compound & space group & system & method & remark & result \\
\hline
silicon carbide & F$\bar{4}$3m & Si-site Ge impurity at the Lomer edge dislocation with C core, Burgers vector 1/2⟨110⟩, line along ⟨110⟩, glide plane (001), core structure: 5/7 ring, one defect per 12.3 Å of line & HSE06 on r2SCAN geometries & the same calculation in r2SCAN missed its lab check in Si; the crystal between the cell's cores is strongly sheared & segregation energy to the dislocation for charge state 0, sign chosen so that positive means attraction 0.60 eV \\
silicon & Fd$\bar{3}$m & Li on an interstitial site at the Frank sessile partial dislocation of interstitial type, Burgers vector 1/3⟨111⟩, line along ⟨110⟩, fault plane (111), core structure: 5/7 ring, with every atom fourfold, one defect per 15.4 Å of line & r²SCAN & this method missed its lab check & E$_{b}$ to the dislocation (E$_{b}$ > 0 attractive), E$_{F}$ − E$_{VBM}$ = 0.16 eV 0.30 eV; E$_{b}$ to the dislocation (E$_{b}$ > 0 attractive), E$_{F}$ − E$_{VBM}$ = 0.42 eV 0.30 eV \\